Simulation summary

The (Li_Ga–F_i) defect complex in GaN (charge -2, spin 1/2, about Cs symmetry, nucleus: N with 4 Ga at 1.93 to 1.97 Å, 2.76 Å from the atom with the most spin) was studied in PBEsol on HSE06 geometries, where its isotropic ¹⁴N hyperfine coupling a equals 11.8 MHz, its axial ¹⁴N hyperfine coupling b (A∥ = a + 2b) equals 4.19 MHz, its quadrupole coupling eQVzz/h of ¹⁴N equals 0.12 MHz and its net spin on the atom (in its Voronoi cell) equals 0.080 electrons.
Within HSE06 + one-dimensional multiphonon theory, an Ag_Ga center in GaP (net magnetization 2 μB (q = 0), 1 μB (q = -1)) (remark: the spin is unsure; from an extrapolated curve; other routes probably dominate; such values missed their lab check badly, and real capture can be far faster) is found to have a direct multiphonon capture cross-section at 300 K (hole capture at charge -1) of 4.4e-16 cm², a direct multiphonon capture cross-section at 150 K (hole capture at charge -1) of 7.7e-17 cm², a direct multiphonon capture cross-section at 450 K (hole capture at charge -1) of 1.5e-15 cm², a direct multiphonon capture coefficient at 300 K (hole capture at charge -1) of 6.3e-09 cm³/s and an activation energy of the capture cross-section near 300 K (hole capture at charge -1) of 0.08 eV.
Within r2SCAN ΔSCF on r2SCAN+rVV10 geometries, a C atom (in CHO2; bonded to H and 2 O) of reacted HCOOH (split into CHO2 (on Hf) and H (on N)) on aminated m-HfO2(001) surface with bridging NH2 and bridging OH coverages of 3.8 and 3.8 nm⁻², respectively (areal coverage of 0.95 per square nanometer) (remark: not checked against measurements; the surface is metastable, as it has a lower form; other products may be lower) is found to have an initial-state part of the C 1s shift (relative to C bonded to H and 2 O in gaseous HCOOH) of 0.21 eV.
Within HSE06 on r2SCAN geometries, an O atom (bonded to 3 In and 1 Zn; 3.93 Å from the defect) at interstitial H (charge -1; as H on metal; nearest metals Ga at 1.6 Å, In at 2.9 Å, In at 3.1 Å, Zn at 3.2 Å and In at 3.3 Å) in amorphous mixed oxide of indium, gallium and zinc in the atomic proportions 10:1:1 (remark: such values missed their lab check; a learned potential made the glass; the structure isn't a minimum in HSE06; usually not the lowest form at this charge) is found to have a quadrupole coupling C_Q of ¹⁷O of 2.30 MHz.